Simulation summary

Task: estimate the DFT (r2SCAN) result for RbSiH3 (P21/m).
Answer: rms atomic displacement of rubidium per Cartesian direction at 0 K 0.059 Å, rms atomic displacement of silicon per Cartesian direction at 0 K 0.073 Å and rms atomic displacement of hydrogen per Cartesian direction at 0 K 0.166 Å

Q: What does DFT (r2SCAN) give for LiY2Ti2O5S2 (Immm)?
A: The rms atomic displacement of lithium per Cartesian direction at 0 K is 0.096 Å, the rms atomic displacement of yttrium per Cartesian direction at 0 K is 0.038 Å, the rms atomic displacement of titanium per Cartesian direction at 0 K is 0.038 Å, the rms atomic displacement of oxygen per Cartesian direction at 0 K is 0.057 Å and the rms atomic displacement of sulfur per Cartesian direction at 0 K is 0.049 Å.

Task: estimate the DFT (r2SCAN) result for BaAlGe (P-6m2).
Answer: rms atomic displacement of barium per Cartesian direction at 0 K 0.040 Å, rms atomic displacement of aluminum per Cartesian direction at 0 K 0.069 Å and rms atomic displacement of germanium per Cartesian direction at 0 K 0.049 Å

Q: What does DFT (r2SCAN) give for CsLi2(OH)3 (P21/m)?
A: The rms atomic displacement of cesium per Cartesian direction at 0 K is 0.047 Å, the rms atomic displacement of lithium per Cartesian direction at 0 K is 0.084 Å, the rms atomic displacement of oxygen per Cartesian direction at 0 K is 0.073 Å and the rms atomic displacement of hydrogen per Cartesian direction at 0 K is 0.148 Å.

Task: estimate the DFT (r2SCAN) result for AgBi2S3Cl (P21/m).
Answer: rms atomic displacement of silver per Cartesian direction at 0 K 0.057 Å, rms atomic displacement of bismuth per Cartesian direction at 0 K 0.039 Å, rms atomic displacement of sulfur per Cartesian direction at 0 K 0.055 Å and rms atomic displacement of chlorine per Cartesian direction at 0 K 0.063 Å

Q: What does DFT (r2SCAN) give for Ti2Rh6B (Fm-3m)?
A: The rms atomic displacement of titanium per Cartesian direction at 0 K is 0.044 Å, the rms atomic displacement of rhodium per Cartesian direction at 0 K is 0.033 Å and the rms atomic displacement of boron per Cartesian direction at 0 K is 0.053 Å.

Q: What does DFT (r2SCAN) give for scheelite-type erbium vanadate?
A: The rms atomic displacement of erbium per Cartesian direction at 0 K is 0.030 Å, the rms atomic displacement of vanadium per Cartesian direction at 0 K is 0.036 Å and the rms atomic displacement of oxygen per Cartesian direction at 0 K is 0.056 Å.

Task: estimate the DFT (r2SCAN) result for Na2GeTeO6 (P-31c).
Answer: rms atomic displacement of sodium per Cartesian direction at 0 K 0.062 Å, rms atomic displacement of germanium per Cartesian direction at 0 K 0.034 Å, rms atomic displacement of tellurium per Cartesian direction at 0 K 0.029 Å and rms atomic displacement of oxygen per Cartesian direction at 0 K 0.054 Å